Calculated properties

formula, symmetry, system, functional, result
cubic K2OsZnC6N6, "Fm-3m, cubic", -, HSE06, E_form -0.2 eV per atom
rhombohedral CdZn4Se2Te3, "R3m, rhombohedral", under uniaxial strain of -1% in the [1-100] direction, Stillinger-Weber (force field), V/N 27 A^3/atom
rhombohedral Sc2InAl2N5, "R-3m, rhombohedral", under 4 GPa, PBEsol, frequency of the lowest Γ-point optical mode (negative values denote imaginary frequencies) 103.1 cm-1; average κ_L at room temperature 14.19 W/m·K; lattice thermal conductivity perpendicular to the c axis at room temperature 16.74 W/m·K; lattice thermal conductivity in the c direction at room temperature 9.077 W/m·K; average lattice thermal conductivity of the isotopically pure crystal at room temperature 14.20 W/m·K
cubic CaLaCuGa, "F-43m, cubic", -, vdW-DF-C09, C44 38.42 GPa; Poisson's ratio ν_H in the Hill approximation 0.284; isotropic aggregate V_P 4.158 km s⁻¹; shear sound speed (polycrystalline) 2.284 km s⁻¹; Debye characteristic temperature from elastic data 265.1 K